Computed values

Within transition-state theory on r²SCAN+rVV10, the etch step (*Ge)SiHF2 + HCl(g) → *GeH + SiHClF2(g) (HCl breaking the last Si-Ge back bond) on (111) surface of germanium with every outermost atom terminated by a single hydrogen atom (simulation cell of 1.25 nm²) (remark: this method missed its lab check on barriers) is found to have a log10 of the rate of passage through the TS in s⁻¹ per free site from the gas-phase reactant at 1 Torr and 25 °C of -14.7, a log10 of the rate of passage through the TS in s⁻¹ per free site from the gas-phase reactant at 1 Torr and 250 °C of -7.5, a log10 of the rate of passage through the TS in s⁻¹ per free site from the gas-phase reactant at 1 Torr and 600 °C of -3.5, a log10 of the rate constant in s⁻¹ for reaction from the adsorbed state at 25 °C of -8.3 and a log10 of the rate constant in s⁻¹ for reaction from the adsorbed state at 250 °C of 0.0.

Within transition-state theory on HSE06-D3(BJ)//r²SCAN+rVV10, the reaction Si2H6(g) → Si2H5* + H* (dissociative adsorption; Si2H5 goes to the P atom and H to the Si atom) at the two atoms of one dimer (bare Si and bare P) on 2×1 reconstruction of the clean Si(001) surface (A = 2.36 nm² per surface cell) (remark: r2SCAN+rVV10 missed its lab check on barriers; its electronic state is in doubt) is found to have a log rate (base 10, s⁻¹ per free site) with the gas at 1 Torr as the initial state, at 400 °C of 2.2, a log rate (base 10, s⁻¹ per free site) with the gas at 1 Torr as the initial state, at 600 °C of 2.1, a log rate (base 10, s⁻¹ per free site) with the gas at 1 Torr as the initial state, at 800 °C of 2.1, a log rate (base 10, s⁻¹ per free site) with the gas at 1 Torr as the initial state, at 1000 °C of 2.2, a log10 of the rate constant in s⁻¹ from the adsorbed state at 400 °C of 7.5 and a log10 of the rate constant in s⁻¹ from the adsorbed state at 600 °C of 8.5.

The reaction O-H* + WF6 → O-WF5* + HF (first ligand exchange) on hydroxylated α-cristobalite SiO2(101) with 4.9 single silanols per nm² (A = 1.63 nm² per surface cell) was studied in transition-state theory on ωB97M-V//r²SCAN+rVV10 (remark: r2SCAN+rVV10 missed its lab check on barriers), where its log rate (base 10, s⁻¹ per free site) with the gas at 1 Torr as the initial state, at 100 °C equals -6.5, its log rate (base 10, s⁻¹ per free site) with the gas at 1 Torr as the initial state, at 200 °C equals -5.2, its log rate (base 10, s⁻¹ per free site) with the gas at 1 Torr as the initial state, at 300 °C equals -4.3, its log rate (base 10, s⁻¹ per free site) with the gas at 1 Torr as the initial state, at 400 °C equals -3.6, its log10 of the rate constant in s⁻¹ from the adsorbed state at 100 °C equals 0.3 and its log10 of the rate constant in s⁻¹ from the adsorbed state at 200 °C equals 2.4.

The reaction CH3(g) + H* → CH4(g) (abstraction by a radical) at a surface N adatom on H-covered 2×2 GaN(0001) with adsorbed N adatoms (A = 1.05 nm² per surface cell) was studied in transition-state theory on rev-vdW-DF2//r²SCAN+rVV10 (remark: r2SCAN+rVV10 missed its lab check on barriers; a higher saddle may lie on the way; the barrier may be largely the molecule's release from another site), where its log rate (base 10, s⁻¹ per free site) with the gas at 1 Torr as the initial state, at 700 °C equals 3.0, its log rate (base 10, s⁻¹ per free site) with the gas at 1 Torr as the initial state, at 900 °C equals 3.2 and its log rate (base 10, s⁻¹ per free site) with the gas at 1 Torr as the initial state, at 1100 °C equals 3.4.

The reaction SiH4(g) + H* → SiH3* + H2(g) (exchange with a surface group; the molecule's Si atom gives one of its own H atoms to the leaving group, and takes the surface's) at a surface Si atom on biaxially strained H-covered Si(001)-(2×1), ε = +3.0% (A = 2.51 nm² per surface cell) was studied in transition-state theory on RPBE//r²SCAN+rVV10 (remark: not checked against measurements), where its log rate (base 10, s⁻¹ per free site) with the gas at 1 Torr as the initial state, at 400 °C equals -14.2, its log rate (base 10, s⁻¹ per free site) with the gas at 1 Torr as the initial state, at 600 °C equals -9.8, its log rate (base 10, s⁻¹ per free site) with the gas at 1 Torr as the initial state, at 800 °C equals -7.0 and its log rate (base 10, s⁻¹ per free site) with the gas at 1 Torr as the initial state, at 1000 °C equals -5.0.

The etch step (*N)2(*NH)SiCl + HF(g) → (*N)2SiClF···*NH2 (HF adding across the Si-N back bond (to *NH)) on β-Si3N4(0001) with 6.0 NH2 and 6.0 NH per nm² (1.50 nm² cell) was studied in transition-state theory on r²SCAN+rVV10 (remark: this method missed its lab check on barriers), where its log10 of the rate of passage through the TS in s⁻¹ per free site from the gas-phase reactant at 1 Torr and 250 °C equals -5.4, its log10 of the rate of passage through the TS in s⁻¹ per free site from the gas-phase reactant at 1 Torr and 600 °C equals -2.3, its log10 of the rate constant in s⁻¹ for reaction from the adsorbed state at 25 °C equals -13.6, its log10 of the rate constant in s⁻¹ for reaction from the adsorbed state at 250 °C equals -2.5 and its log10 of the rate constant in s⁻¹ for reaction from the adsorbed state at 600 °C equals 3.5.

Within transition-state theory on HSE06-D3(BJ)//r²SCAN+rVV10, the reaction Si2H6(g) → Si2H5* + H* (dissociative adsorption) at the two atoms of one dimer (bare Ge and bare Ge) on clean Si(001)-2×1 with its top two layers of Ge (A = 2.36 nm² per surface cell) (remark: r2SCAN+rVV10 missed its lab check on barriers) is found to have a log rate (base 10, s⁻¹ per free site) with the gas at 1 Torr as the initial state, at 400 °C of 2.4, a log rate (base 10, s⁻¹ per free site) with the gas at 1 Torr as the initial state, at 600 °C of 2.3, a log rate (base 10, s⁻¹ per free site) with the gas at 1 Torr as the initial state, at 800 °C of 2.3, a log rate (base 10, s⁻¹ per free site) with the gas at 1 Torr as the initial state, at 1000 °C of 2.3, a log10 of the rate constant in s⁻¹ from the adsorbed state at 400 °C of 7.8 and a log10 of the rate constant in s⁻¹ from the adsorbed state at 600 °C of 8.7.

Within transition-state theory on HSE06-D3(BJ)//r²SCAN+rVV10, the etch step PF3(g) → F (on 1 Al) + PF2 (on 1 Al and 1 O) (PF3 breaking its P-F bond) on adsorbate-free (0001) surface of alpha-phase Al2O3 (simulation cell of 1.37 nm²) (remark: not checked against measurements) is found to have a log10 of the rate of passage through the TS in s⁻¹ per free site from the gas-phase reactant at 1 Torr and 250 °C of 3.5, a log10 of the rate of passage through the TS in s⁻¹ per free site from the gas-phase reactant at 1 Torr and 600 °C of 2.5, a log10 of the rate constant in s⁻¹ for reaction from the adsorbed state at 25 °C of 4.8, a log10 of the rate constant in s⁻¹ for reaction from the adsorbed state at 250 °C of 7.8 and a log10 of the rate constant in s⁻¹ for reaction from the adsorbed state at 600 °C of 9.4.

Within transition-state theory on HSE06-D3(BJ)//r²SCAN+rVV10, the reaction GaCH3(g) + H* → GaH(CH3)* (insertion in a surface bond) at a surface P atom on H-covered GaP(001)-2×2 (one H on each dimer, 1.18 nm² cell) (remark: not checked against measurements) is found to have a log rate (base 10, s⁻¹ per free site) with the gas at 1 Torr as the initial state, at 400 °C of 4.3, a log rate (base 10, s⁻¹ per free site) with the gas at 1 Torr as the initial state, at 550 °C of 4.0, a log rate (base 10, s⁻¹ per free site) with the gas at 1 Torr as the initial state, at 700 °C of 3.9, a log10 of the rate constant in s⁻¹ from the adsorbed state at 400 °C of 8.5, a log10 of the rate constant in s⁻¹ from the adsorbed state at 550 °C of 9.3 and a log10 of the rate constant in s⁻¹ from the adsorbed state at 700 °C of 9.8.

The reaction SiH2Cl2(g) → SiH2Cl* + Cl* (dissociative adsorption) at two neighbouring top atoms (bare C and bare C) on otherwise H-covered 4H-SiC(000-1) (A = 0.98 nm² per surface cell) was studied in transition-state theory on HSE06-D3(BJ)//r²SCAN+rVV10 (remark: r2SCAN+rVV10 missed its lab check on barriers; a barrierless path may exist; a spin crossing wasn't calculated; its electronic state is in doubt), where its log rate (base 10, s⁻¹ per free site) with the gas at 1 Torr as the initial state, at 1100 °C equals 2.0, its log rate (base 10, s⁻¹ per free site) with the gas at 1 Torr as the initial state, at 1350 °C equals 2.1, its log rate (base 10, s⁻¹ per free site) with the gas at 1 Torr as the initial state, at 1600 °C equals 2.2, its log10 of the rate constant in s⁻¹ from the adsorbed state at 1100 °C equals 10.4, its log10 of the rate constant in s⁻¹ from the adsorbed state at 1350 °C equals 10.6 and its log10 of the rate constant in s⁻¹ from the adsorbed state at 1600 °C equals 10.8.

The reaction C2H2(g) → C2H2* (addition to dangling bonds; one C atom bonds to the bare site) at a bare C atom on otherwise H-terminated diamond (111) surface (neighbouring C atom carrying H, lateral cell area 0.88 nm²) was studied in transition-state theory on rev-vdW-DF2//r²SCAN+rVV10 (remark: r2SCAN+rVV10 missed its lab check on barriers), where its log rate (base 10, s⁻¹ per free site) with the gas at 1 Torr as the initial state, at 700 °C equals 3.0, its log rate (base 10, s⁻¹ per free site) with the gas at 1 Torr as the initial state, at 900 °C equals 3.1 and its log rate (base 10, s⁻¹ per free site) with the gas at 1 Torr as the initial state, at 1100 °C equals 3.2.

The ligand transfer F* + SnCl4 → Cl* + SnFCl3, which hands Cl to a top Hf atom (originally bonded to 5 F and 1 O) on amorphous HfO2 surface with an F coverage of 6.7 nm⁻² (surface area of 1.19 nm² per cell) was studied in transition-state theory on rev-vdW-DF2//r²SCAN+rVV10 (remark: r2SCAN+rVV10 missed its lab check on barriers; a higher saddle may lie on the way; a lower path may exist; one patch of a glass that a learned potential made; the barrier may be largely the molecule's release from another site; the products lie above the transition state; the surface is metastable, as it has a lower form), where its lg(r/s⁻¹) per free surface site at 150 °C, starting from the gas at a pressure of 1 Torr equals -0.5, its lg(r/s⁻¹) per free surface site at 250 °C, starting from the gas at a pressure of 1 Torr equals -0.5, its lg(r/s⁻¹) per free surface site at 350 °C, starting from the gas at a pressure of 1 Torr equals -0.4, its log10 of the rate constant (s⁻¹) from the adsorbed state at 150 °C equals 2.3, its log10 of the rate constant (s⁻¹) from the adsorbed state at 250 °C equals 4.1 and its log10 of the rate constant (s⁻¹) from the adsorbed state at 350 °C equals 5.4.